[PBE] Ge2SiC3 in Cm (remark: without LO-TO splitting): maximum zone-center phonon frequency (no LO-TO splitting) = 917 cm^-1